hexagonal Y2Co7B3 (10-13) (No. 191)
functional: DFT (r2SCAN)
surface energy: 2.30 J/m²

rhombohedral ordered In0.5Ga0.5As0.5P0.5 (01-15) (No. 160)
functional: DFT (r2SCAN)
remark: may be polar
surface energy: 0.94 J/m²